Computed values

formula; system; functional; remark; initial-state O 1s core-level shift (CLS) from the mean O binding energy in the defect-free film [eV]; initial-state contribution to the O 1s binding energy shift, referenced to the same atom with no defect present [eV]
amorphous InGaZnO4 of low density (5.24 g/cm³); "O atom (bonded to 1 In, 1 Ga and 1 Zn; to 1 In, 1 Ga and 2 Zn without the defect; 3.34 Å from the defect) at interstitial H (charge +1; as a hydroxyl; nearest metals In at 2.6 Å, Zn at 2.6 Å, Ga at 2.7 Å, In at 2.8 Å and Zn at 2.8 Å)"; r2SCAN; "not checked against measurements; a learned potential made the glass; without the cell's charged background, about 0.2 eV higher per unit of positive charge; with the core hole its sign may differ"; -0.42; 0.03